DFT results

Crystal	Case	Method	Remark	Adsorption energy (negative if bound) [eV]
adsorbed N2O on the hydroxylated (001) surface of monoclinic HfO2, with 7.6 bridging OH groups per nm²	coverage 0.95 per nm², intact	rev-vdW-DF2//r²SCAN+rVV10	not checked against measurements	-0.27
Pt(MeCp)Me3 adsorbed on fluorinated anatase TiO2(101), with 5.2 terminal F and 5.2 bridging F per nm²	coverage 0.86 per nm², intact	RPBE-D3//r²SCAN+rVV10	not checked against measurements; the gap nearly closes, so it's sensitive to the cell and method	-0.84